Calculated properties

## Tl6Se3I (P21/m)
r2SCAN+rVV10 results
ratio of the second-greatest to the greatest of the three principal plasma energies: 0.45
share of sunlight that a flat surface absorbs: 67 %
transmittance of daylight through a film 200 nm thick: 1 %
plasmonic quality −ε1/ε2 at 555 nm: 0.00
reflectance at 555 nm: 34 %
contrast of the reflectance between polarisations at 555 nm: 7 points

## MgZr3Ni8 (R3m)
r2SCAN results
ratio of the second-greatest to the greatest of the three principal plasma energies: 1
share of sunlight that a flat surface absorbs: 35 %
transmittance of daylight through a film 10 nm thick: 20 %
plasmonic quality −ε1/ε2 at 633 nm: 0.31
reflectance at 633 nm: 64 %
contrast of the reflectance between polarisations at 633 nm: 1 points

## In5S4Se2 (R-3m, rhombohedral)
r2SCAN+rVV10 results
ratio of the second-greatest to the greatest of the three principal plasma energies: 1
share of sunlight that a flat surface absorbs: 65 %
transmittance of daylight through a film 200 nm thick: 0.00 %
plasmonic quality −ε1/ε2 at 555 nm: 0.00
reflectance at 555 nm: 27 %
contrast of the reflectance between polarisations at 555 nm: 3 points

## MgScTi6N8 (Fm-3m)
r2SCAN results
ratio of the second-greatest to the greatest of the three principal plasma energies: 1
share of sunlight that a flat surface absorbs: 40 %
transmittance of daylight through a film 200 nm thick: 1 %
plasmonic quality −ε1/ε2 at 555 nm: 0.00
reflectance at 555 nm: 17 %
contrast of the reflectance between polarisations at 555 nm: 0 points